Computed values

c-Si, sulfur on a lattice site neighboring carbon on a lattice site, charge +1, spin 1/2, about C3v symmetry, nucleus: Si with 4 Si at 2.35 to 2.36 Å, 4.01 Å from the atom with the most spin, mean of 3 alike by DD-PBE0 on HSE06 geometries (remark: sensitive to the k-mesh) => net unpaired spin inside the atomic Voronoi polyhedron 0.002 electrons